Calculations on Sn₇Co₃ (space group Im-3m) with DFT-r2SCAN yield a spectral reflectance R(λ) at 450 nm of 55 %, a spectral reflectance R(λ) at 550 nm of 57 %, a spectral reflectance R(λ) at 633 nm of 59 % and a spectral reflectance R(λ) at 650 nm of 59 %.
With DFT-r2SCAN, we obtain for OsYB₂ (space group Pnma) a V/N of 12.4 Å³ per atom.
Calculations on La₈As₄Se₃ (space group C2/m) with r2SCAN+rVV10 yield a La 5d PDOS at EF (states/eV/La atom) of 0.74, a La 4f PDOS at EF (states/eV/La atom) of 0.092, an As 4s PDOS at EF (states/eV/As atom) of 0.003, an As 4p PDOS at EF (states/eV/As atom) of 0.075 and a Se 4p PDOS at EF (states/eV/Se atom) of 0.054.
Calculations on PtAgSn2 (space group P-3m1) with DFT-r2SCAN yield a shortest Pt–Sn distance of 2.73 Å and a shortest Pt–Ag distance of 2.83 Å.
Calculations on GdRbCl₄ (space group P-1) with r2SCAN+rVV10 yield an energy separation to the next valence band of the same spin of 0.00 eV.
Calculations on CaAu4Zn6 (space group P-6m2) with DFT-r2SCAN yield a Ca 3d PDOS at EF (states/eV/Ca atom) of 0.49, an Au 5d PDOS at EF (states/eV/Au atom) of 0.061 and a Zn 3d PDOS at EF (states/eV/Zn atom) of 0.006.
Calculations on SrNi2Sn (space group R-3m) with DFT-r2SCAN yield a L* (CIELAB colour) of 72, an a* (CIELAB colour) of -2, a CIELAB yellow-blue coordinate b* of -4 and a chroma in the CIE L*a*b* colour space of 4.
Calculations on TbSmO₂Te (space group I4mm) with DFT-r2SCAN yield a mh* (ab plane) of 0.34 m0 and a c-axis hole effective mass of 3.9 m0.
With DFT-r2SCAN, we obtain for Co₈MgLa₃ (space group R3m) a V/N of 16.2 Å³ per atom.
With DFT-r2SCAN, we obtain for NiHf₂Si₃ (space group Fmmm) an absorptive part ε2 of the interband dielectric function averaged from 800 to 2500 nm of 36.
With DFT-r2SCAN, we obtain for Ga₃CrY₃Ge₂ (space group P-62m) a Drude plasma energy ħΩ_p of 2.55 eV, an rms band velocity at the Fermi level of 4.76 ×10⁵ m/s, a resistivity–mean free path product (ρλ) of 37.5 ×10⁻¹⁶ Ω m², a smallest principal plasma frequency of 2.36 eV, a largest principal plasma frequency of 2.88 eV and a ρλ along the most favorable axis of 29.7 ×10⁻¹⁶ Ω m².
With DFT-r2SCAN, we obtain for GeO₂ (space group C2) a theoretical electronic band gap of 4.14 eV. In the lab, GeO2 (rutile, P42/mnm) shows a band gap of 4.68 eV.